{"compound": "gas-phase reaction AlH2(NEt2) → AlH(NEt2) + H", "method": "PBE0-D3(BJ)", "Al-H bond distance to the departing ligand in the reactant complex [angstrom]": 1.584, "Wiberg-Mayer bond order to the leaving group (total)": 0.92, "relaxed stretching force constant of the bond being broken [N/m]": 211, "Bader charge of the leaving ligand in the reactant [e]": -0.74, "electronic dissociation energy to unrelaxed fragments [kJ mol⁻¹]": 353}